{"formula": "TiTa₂V₃C₃", "sg": "P3m1", "case": "point defect N_{C} (site 2 of 3), N doping level: 16.7%", "xc": "optB88-vdW", "DOS within ~0.4 eV of EF [states/eV per atom]": 0.600}
{"formula": "PoHgSe₂", "sg": "C2/m", "case": "nanosheet, 3 ML", "xc": "r2SCAN+D3(BJ)", "conduction band minimum below the vacuum level [eV]": 4.3}
{"formula": "GeSb₄STe₆", "sg": "P3̄m1", "case": "point defect Pb_{Sb} (next to 6 Te), on 1 of 12 sublattice sites", "xc": "DFT-HSE06", "remark": "doubtful: it includes the strain energy of another functional's geometry", "substitution energy [eV]": -0.3}
{"formula": "V2ZnN", "sg": "R-3m", "xc": "DFT (LDA)", "DOS within ~0.2 eV of EF [states/eV per atom]": 0.630, "⟨vF⟩ [10⁵ m/s]": 3.017}
{"formula": "MgZnGaAl2", "sg": "I4mm", "case": "Li substituting for Mg, 1 in 5", "xc": "DFT (LDA)", "remark": "doubtful: it includes the strain energy of another functional's geometry", "substitution energy [eV]": -0.2}
{"formula": "Ti2CrRh", "sg": "P4/mmm", "case": "(110) surface, 10.6 Å film", "xc": "DFT-r2SCAN", "E_vac − EF [eV]": 4.4}
{"formula": "BaPtAuAs2", "sg": "Cmme", "case": "Rb substituting for Ba, 1 in 6", "xc": "DFT-r2SCAN", "substitution energy [eV]": 2.3}
{"formula": "WHfS₄", "sg": "C2/m", "xc": "rev-vdW-DF2", "remark": "doubtful: it includes the strain energy of another functional's geometry", "formation energy from the elements [eV per atom]": -1.2}